Calculated properties

| Compound | Symmetry | Theory | Formation energy from the elements [eV atom⁻¹] |
|---|---|---|---|
| InB3Sb4 | R3m | DFT (LDA) | 0.40 |